Computed values

Task: estimate the r2SCAN result for the Ta-N pair (Ta on Ru's site and interstitial N) in Ru (P63/mmc) (96-site supercell).
Answer: Ta-N distance (in the most stable configuration found) 2.05 Å

Q: What does ωB97X-D3(BJ) give for the vapor-phase exchange reaction of Ta(CH₃O)₅ with SiH₃N(CH₃)₂ yielding Ta(N(CH₃)₂)(CH₃O)₄ and SiH₃OCH₃?
A: The Ta-N distance (new bond in the first product) is 1.99 Å, the Ta-N Mayer bond order (new bond in the first product) is 1.14, the Hirshfeld charge on the Ta in the first product is 0.84 e, the Si-O distance (new bond in the second product) is 1.65 Å, the Si-O Mayer bond order (new bond in the second product) is 1.13 and the Hirshfeld charge on the Si in the second product is 0.38 e.

Task: estimate the ωB97X-D3(BJ) result for the transition state of the gas-phase ligand exchange Ta(N(CH3)2)5 + SiH2Cl2 → TaH(N(CH3)2)4 + SiHCl2N(CH3)2 (2-step reaction in the singlet state, step 1).
Answer: Ta-N distance (bond that the reaction breaks) 2.09 Å, Ta-N Mayer bond order (bond that the reaction breaks) 0.94, Si-H distance (bond that the reaction breaks) 1.48 Å, Si-H Mayer bond order (bond that the reaction breaks) 0.81, Ta-H distance (bond that the reaction forms) 2.39 Å and Ta-H Mayer bond order (bond that the reaction forms) 0.10